Simulation summary

HSE06 hybrid DFT predicts that AgHg<sub>2</sub>InTeSe<sub>3</sub> (Cm) has an AgHg<sub>2</sub>InSe<sub>4</sub>–AgHg<sub>2</sub>InTe<sub>4</sub> mixing energy (I-42m endmembers as reference) of 6.226 meV atom⁻¹.

HISS+SOC gives LiCaRuGa<sub>3</sub> (R3m) ((0001) biaxial strain, ε = -0.75%) a DOS within ~0.2 eV of E<sub>F</sub> of 0.374 states/eV per atom, a strain energy of 0.899 meV atom⁻¹ and a ⟨σ<sub>∥</sub>⟩ (tension positive) of -1.167 GPa.